DFT results

optB88-vdW predicts that Mo2NbSb (P4_2/mmc) has a DOS near EF (about ±0.2 eV) of 0.541 states/eV per atom.
optB86b-vdW predicts that Mo2GaC (R3m) has a DOS near EF (about ±0.2 eV) of 0.535 states/eV per atom and a Fermi velocity averaged over the Fermi surface of 4.434 10⁵ m/s.
LDA predicts that NbV2B6 (P6/mmm) has a DOS near EF (about ±0.2 eV) of 0.431 states/eV per atom.
HSE06 gives VWCo2Sb2 (P-4m2) a DOS near EF (about ±0.2 eV) of 0.172 states/eV per atom, a spin polarization near EF of 93.60 % and a largest local magnetic moment (spin contribution) of 2.403 Bohr magnetons.
BEEF-vdW predicts that HfTi2N (Cmmm) has a DOS near EF (about ±0.2 eV) of 0.449 states/eV per atom and a Fermi velocity averaged over the Fermi surface of 3.517 10⁵ m/s.
PBEsol predicts that Pt5PdGe2Si (Amm2) has a DOS near EF (about ±0.2 eV) of 0.220 states/eV per atom, a polycrystalline shear modulus in the Voigt-Reuss-Hill approximation of 50.91 GPa, a Hill-averaged Young's modulus of 141.7 GPa, a Poisson's ratio (Hill) of 0.392, a longitudinal sound velocity vl (polycrystalline) of 4.276 km s⁻¹ and a transverse sound velocity vt of the polycrystalline aggregate of 1.805 km s⁻¹.
PBEsol predicts that Mg2Sc2Au3Zn (P-4m2) has a DOS near EF (about ±0.2 eV) of 0.510 states/eV per atom, a polycrystalline shear modulus in the Voigt-Reuss-Hill approximation of 40.96 GPa, a Hill-averaged Young's modulus of 108.0 GPa, a single-crystal elastic constant C11 of 166.3 GPa, a single-crystal elastic constant C12 of 46.06 GPa and a single-crystal elastic constant C13 of 83.85 GPa.
rMGGAC predicts that Y3Ru2Cu (P4/mmm) has a DOS near EF (about ±0.2 eV) of 0.568 states/eV per atom.
PBEsol gives ZrNb3C4 (Pm-3m) a DOS near EF (about ±0.2 eV) of 0.336 states/eV per atom.
PBEsol predicts that Pd5Sn (C2/m) has a DOS near EF (about ±0.2 eV) of 0.585 states/eV per atom.
HISS+SOC predicts that InGaAsSb (P4mm) (+1.5% biaxial strain in the (001) plane) has a DOS near EF (about ±0.2 eV) of 0.292 states/eV per atom, a Fermi velocity averaged over the Fermi surface of 9.395 10⁵ m/s, a strain energy per atom of 3.766 meV per atom and an avg. in-plane stress (+ = tension) of 1.565 GPa.
r2SCAN predicts that Pt2B (P6_3/mmc) has a DOS near EF (about ±0.2 eV) of 0.541 states/eV per atom.
HSE06 gives ZrAsP (P4/nmm) a DOS near EF (about ±0.2 eV) of 0.304 states/eV per atom.
r2SCAN predicts that MgPtZn (Amm2) has a DOS near EF (about ±0.2 eV) of 0.258 states/eV per atom, a direction-averaged Drude plasma frequency of 6.136 eV and a mean ρ0 × λ over crystal directions of 12.94 10⁻¹⁶ Ω m².
PBEsol predicts that Ti2PdNi3Al2 (P-4m2) ([001]–[100] shear strain: +3%) has a DOS near EF (about ±0.2 eV) of 0.798 states/eV per atom, a strain energy per atom of 2.612 meV per atom and a τ of 2.396 GPa.
r2SCAN predicts that CdSnTe2 (R-3m) has a DOS near EF (about ±0.2 eV) of 0.209 states/eV per atom, a Fermi velocity averaged over the Fermi surface of 5.539 10⁵ m/s, a direction-averaged Drude plasma frequency of 2.184 eV, an unscreened plasma energy in the basal plane of 2.148 eV, a bare c-axis plasma frequency ωp,c of 2.253 eV and a mean ρ0 × λ over crystal directions of 59.99 10⁻¹⁶ Ω m².